First-principles data

compound; space group; case; functional; remark; result
wurtzite ZnO; P63mc; Tc on Zn's site, charge +2, spin 1/2, about Cs symmetry; PBEsol on HSE06 geometries; the ground state is unsure; "net spin magnetization summed over all O sites 0.18 electrons; net spin magnetization summed over all Tc sites 0.81 electrons; net spin magnetization summed over all Zn sites 0.01 electrons"
rutile SnO2; P4_2/mnm; Ta-Zn pair (Ta_Sn–Zn_Sn), q = 0, S = 1/2, approximate Cs symmetry; DD-PBE0 on HSE06 geometries; -; "net spin magnetization summed over all O sites 1.02 electrons; net spin magnetization summed over all Sn sites -0.01 electrons; net spin magnetization summed over all Ta sites 0.00 electrons; net spin magnetization summed over all Zn sites 0.00 electrons"
α-quartz SiO2; -; Zr-O pair (Zr_Si–O_i), charge state +1, total spin 1/2, approximate point group C1; r2SCAN on HSE06 geometries; -; "net spin magnetization summed over all O sites 1.00 electrons; net spin magnetization summed over all Si sites 0.00 electrons; net spin magnetization summed over all Zr sites -0.01 electrons"
rutile TiO2; -; Ru at the Ti position, charge -1, spin 1/2, about D2h symmetry; PBEsol on HSE06 geometries; -; "net spin magnetization summed over all O sites 0.25 electrons; net spin magnetization summed over all Ru sites 0.72 electrons; net spin magnetization summed over all Ti sites 0.04 electrons"